## ScSi in Cmcm, lattice fixed to that of YSi
HSE06 results
lowest Γ-point phonon frequency excluding acoustic modes (imaginary reported as negative): 149.2 cm⁻¹